DFT results

1. RhPdBi4 (space group P4/mmm): r2SCAN+rVV10 incompressibility 92 GPa
2. monoclinic Y<sub>5</sub>PTe<sub>5</sub> (space group #12): r2SCAN+rVV10 incompressibility 57 GPa
3. triclinic MnAl<sub>2</sub>SeS<sub>3</sub> (space group #1): r²SCAN incompressibility 44 GPa
4. defect chalcopyrite magnesium gallium selenide: r2SCAN+rVV10 incompressibility 40 GPa
5. orthorhombic BaSrCdAsP (space group #36): r2SCAN+rVV10 incompressibility 45 GPa
6. monoclinic NiPt<sub>3</sub>Ge<sub>4</sub> (space group #6): r²SCAN incompressibility 156 GPa
7. monoclinic Sc<sub>6</sub>C<sub>2</sub>O (space group #12): r²SCAN incompressibility 95 GPa
8. orthorhombic Sr<sub>3</sub>ZnAl<sub>4</sub> (space group #59): r²SCAN incompressibility 38 GPa